Simulation summary

Crystal; Symmetry; Case; Functional; Remark; Result
gas-phase reaction Ta(CH3)(NH2)2Cl2 + NH3 → Ta(NH2)3Cl2 + CH4; -; -; r²SCAN-D4//ωB97X-D3(BJ); the same calculation in ωB97M-V missed its lab check on activation energies; enthalpy of the singlet transition state relative to the separated reactants at 298 K 24.1 kJ mol⁻¹
non-crystalline In–Ga–Zn oxide with [In]:[Ga]:[Zn] = 4:2:3; -; "Zn atom (with a share of the trapped electrons; neighbours O at 1.93, 2.00 and 2.08 Å; nearest metal In at 2.52 Å; 1.8 Å from the defect) at an O vacancy with one H 2.7 Å away (charge -1; as H on metal; the missing O was bonded to 1 In, 1 Ga and 1 Zn; the metals nearest to the vacant site are Zn at 1.8 Å, In at 1.8 Å, In at 2.8 Å, In at 2.9 Å and Ga at 3.1 Å)"; r²SCAN; "not checked against measurements; a learned potential made the glass; metals trap two of the electrons, and in HSE06 such forms are almost never as stable as charge +1; without the cell's charged background, about 0.2 eV higher per unit of positive charge; with the core hole its sign may differ"; "initial-state chemical shift of the Zn 1s binding energy from its mean in the defect-free film 0.27 eV; initial-state Zn 1s core-level binding energy shift relative to the same atom in the defect-free structure 0.44 eV"
non-crystalline Ga-Zn oxide of metal composition Ga:Zn = 1:5; -; "O atom (neighbours Zn at 1.95 Å (which has 4 O), Zn at 1.97 Å (4 O), Zn at 2.01 Å (4 O), Ga at 2.05 Å (3 O); 2.4 Å from the defect) at an O vacancy holding one H (charge -1; as H on metal; the missing O was bonded to 2 Ga and 1 Zn; nearest metals Ga at 1.4 Å, Ga at 1.6 Å, Zn at 1.7 Å, Zn at 3.2 Å and Zn at 3.3 Å)"; r²SCAN ΔSCF; "not checked against measurements; a learned potential made the glass; it may ionize in a larger cell; metals trap two of the electrons, and in HSE06 such forms are almost never as stable as charge +1; without the cell's charged background, about 0.2 eV higher per unit of positive charge"; O 1s chemical shift in binding energy, referenced to the average of all O sites in the defect-free film -0.33 eV
cobalt monosilicide; P2_13; free-standing (111) nanofilm (thickness 0.76 nm), 12 atomic layers, unlike faces with the top one Co-terminated and cut 0.71 Å above the next Si layer, with 3 F atoms/nm² adsorbed in an ordered layer on the top face, 300 K, current along [10-1]; RPBE on rescaled r²SCAN geometries; "not checked against measurements; functionals differ widely on its moments"; "ballistic conductance per unit width G/W 2.62 G₀/nm; area-specific ballistic conductance G_bal/A 0.263 ×10¹⁵ S/m²; conductance per unit cross section relative to bulk in the ballistic limit 3.48; ratio of electrical conductivity to that of the bulk for a common constant relaxation time 2.76; percentage of ballistic conductance carried by majority-spin electrons 52 %; G_bal/G_bal,clean along the same crystal direction 0.981"
amorphous In-Zn oxide (In:Zn = 1:3); -; O atom (neighbours Zn at 1.93 Å (which has 4 O), Zn at 1.97 Å (4 O), In at 2.15 Å (5 O), In at 2.24 Å (6 O)), defect-free, quenched sample 6; r²SCAN; "not checked against measurements; a learned potential made the glass"; initial-state chemical shift of the O 1s binding energy from its mean in the defect-free film 0.53 eV
EtOH adsorbed on bare rutile GeO2(110); -; coverage 0.93 per nm², intact; rev-vdW-DF2//r²SCAN+rVV10; depends on the slab's thickness; ΔE_ads (negative means binding) -1.60 eV
non-crystalline In–Ga–Zn oxide with [In]:[Ga]:[Zn] = 3:2:1; -; O atom (neighbours Zn at 1.92 Å (which has 5 O), In at 2.14 Å (5 O), In at 2.28 Å (6 O), In at 2.44 Å (5 O)), defect-free, quenched sample 4; r²SCAN ΔSCF; "not checked against measurements; a learned potential made the glass"; O 1s chemical shift in binding energy, referenced to the average of all O sites in the defect-free film -0.37 eV
reaction SiH3N(CH3)2* → SiH2N(CH3)2* + H* on Si-terminated CoSi2(111) precovered with 1.8 PF3 per nm²; -; 1.12 nm² cell; harmonic transition-state theory on RPBE//rev-vdW-DF2; "may be too fast, as any rise to the separated fragments isn't counted; the reactant is unbound in this method, so this means little"; "log10 of the forward rate constant in s⁻¹ at 200 °C 7.8; log10 of the forward rate constant in s⁻¹ at 300 °C 8.6; log10 of the forward rate constant in s⁻¹ at 400 °C 9.2"
Al on Ga's site with added H near the interface of amorphous SiO2 on β-Ga2O3(-201); -; 2.5 Å into the β-Ga2O3 from interface 1; HSE; "one site in one model; a metastable level; its depth differs with its charge; this method missed its lab check"; (+2/+1) charge transition level above the VBM of β-Ga2O3 0.38 eV
clean Co(0001); -; "C atom (in C2H5Zn; bonded to 2 H, C and Zn) of the adsorbed product of the step ZnEt2 → ZnEt* + Et*, coverage 1.19 per nm²"; r²SCAN+rVV10; the product may have lower forms; "C–H bond length 1.09 angstrom; internuclear distance of the carbon-carbon bond 1.53 angstrom; C–Zn bond length 1.96 angstrom; perpendicular height above the outermost heavy atom of the adsorbate-free substrate 4.0 angstrom"
h-boron nitride; P6_3/mmc; complex of a N-on-B antisite defect and a B monovacancy, at the measured lattice, charge -2, spin 1/2, about C1 symmetry, nucleus: B with 3 N at 1.42 to 1.52 Å, 2.55 Å from the atom with the most spin; r²SCAN on HSE06 geometries; in a test radical the isotropic part was over 25% off the all-electron value; "¹¹B Fermi contact term A_iso 2.84 MHz; ¹¹B anisotropic hyperfine constant b (A∥ = a + 2b) -1.13 MHz"
one tantalum atom adsorbed on the bare (0001) face of β-phase Si3N4; -; -; GGA-PBEsol; "the same calculation in r2SCAN+rVV10 missed its lab check on metal adatoms; the surface is metastable, as it has a lower form"; adsorption energy referenced to the isolated gas-phase atom (negative if bound) -9.403 eV
the aqueous cleavage of the Ge-Ge bond of GeH2(GeH3)-GeH3 (a cluster model of germanium) by F⁻; -; 6 further explicit waters, etchant at 1 mol/L, direct path with no adduct; ωB97M-V/SMD//B3LYP-D4; "this method missed its lab check; the change with temperature is unreliable; ωB97M-V's barriers for Ge and SiGe are far above those from measured etch rates"; "Gibbs free energy barrier at 80 °C (largest rise from the reactants or any preceding minimum) 154.8 kJ mol⁻¹; log10 of the pseudo-first-order Eyring rate constant per bond in s⁻¹ at 80 °C and 1 mol/L etchant -10.0"
elementary step Ni(CH2CHCH2)* + O* → Ni(CH2CHCH)* + OH* on Ni(111); -; -; optB88-vdW//rev-vdW-DF2; the same calculation in rev-vdW-DF2 missed its lab check; ΔE‡ from the separately adsorbed reactants 1.44 eV
aluminium nitride; -; complex of Hf replacing Al and O replacing N, charge -2; r²SCAN; such values missed their lab check; "initial-state ΔBE(N 1s) vs. defect-free crystal (single atom at r = 2.5 Å from defect center) -1.11 eV; initial-state ΔBE(N 1s) vs. defect-free crystal (single atom at r = 2.7 Å from defect center) -0.86 eV; nitrogen 1s initial-state core-level shift (CLS) in binding energy with respect to the pristine crystal, for the one atom with the lower value among 2 inequivalent types 3.0 Å from the center of the defect -1.63 eV; nitrogen 1s initial-state chemical shift in binding energy, referenced to the perfect lattice and averaged over the 2 atoms in the higher-valued of 2 distinct sets lying 3.0 Å from the centre of the defect -0.87 eV; initial-state ΔBE(N 1s) vs. defect-free crystal (single atom at r = 3.2 Å from defect center) -1.58 eV; initial-state ΔBE(N 1s) vs. defect-free crystal (single atom at r = 3.4 Å from defect center) -1.21 eV"
A-lanthanum(III) oxide; -; complex of F replacing O and N replacing O, charge 0, at a 6-fold site of O and a 4-fold site of O, Cs symmetry; PBEsol at r²SCAN's lattice; -; "interatomic distance d_N–La from the defect N, averaged over 4 adjacent La atoms 2.351 angstrom; interatomic distance d_F–La from the defect F, averaged over 6 adjacent La atoms 2.810 angstrom"